Calculated properties

With HISS, we obtain for PtAu₃ intermetallic (P-6m2) a theoretical band-gap energy of 0.00 eV.
With hybrid DFT (HSE06), we obtain for the (10-10) surface of Fr2BiF6 (P-3m1) (11.4 Å film) a theoretical band-gap energy of 0.00 eV.
With hybrid DFT (HSE06), we obtain for ScZr₃Sb₂P₂ (Cm) a theoretical band-gap energy of 0.00 eV.
Calculations on IrNi5Zn6 (Cmmm) with HSE12s yield a theoretical band-gap energy of 0.00 eV.
With WC, we obtain for Ta₂Ti₂Mo₅ intermetallic (Fmm2) a theoretical band-gap energy of 0.00 eV.
Calculations on a (110)-cut slab of TiAuZn₂ intermetallic (with a thickness of about 9 Å) with hybrid DFT (HSE06) yield a theoretical band-gap energy of 0.00 eV.
Calculations on francium thorium iodide (Fr₂ThI₆) (P-3m1) with hybrid DFT (HSE06) yield a theoretical band-gap energy of 4.10 eV.
Calculations on the (100) surface of In₄PAs₃ (Pmn2₁) (film thickness 10.7 Å) with HISS yield a theoretical band-gap energy of 1.65 eV.
With hybrid DFT (HSE06), we obtain for the (100) surface of Mg₂LaPt₂ intermetallic (I4/mmm) (film thickness 6.1 Å) a theoretical band-gap energy of 0.00 eV.
Calculations on the (100) surface of Ag₂GeS₂Te (Imm2) (film thickness 4.1 Å) with hybrid DFT (HSE06) yield a theoretical band-gap energy of 2.39 eV.
Calculations on Pt₃S₂Se₂Te₂ (Cm) with DFT (r2SCAN) yield a theoretical band-gap energy of 0.00 eV.
Calculations on CuInGeSe₄ (C2) with hybrid DFT (HSE06) yield a theoretical band-gap energy of 1.88 eV. When CuInGeSe4 (tetragonal) is measured, the band gap is 1.23 eV.
Calculations on the (010) surface of Hf₂ZrIn₃ intermetallic (Cmmm) (film thickness 6.6 Å) with hybrid DFT (HSE06) yield a theoretical band-gap energy of 0.00 eV.
Calculations on Ni₄PdAl₃ intermetallic (P4/mmm) with hybrid DFT (HSE06) yield a theoretical band-gap energy of 0.00 eV.
With hybrid DFT (HSE06), we obtain for the (100) surface of Cd₂SnGeAs₄ (I-4) (film thickness 6.0 Å) a theoretical band-gap energy of 1.28 eV.
Calculations on the (100) surface of Zr2InAl (I-4m2) (6.2 Å film) with hybrid DFT (HSE06) yield a theoretical band-gap energy of 0.00 eV.